DFT results

formula, system, method, remark, spin moment of the ferromagnetic slab after coating minus that before [μB per molecule]
bare Co(0001), "ordered monolayer of the alcohol C8H18O (R-OH → RO* + ½ H2, R = octyl), 4.76 molecules per nm², 1 per cell", r2SCAN+rVV10 on rev-vdW-DF2 geometries, not checked against measurements; uncertain by about 0.2 μB, 0.4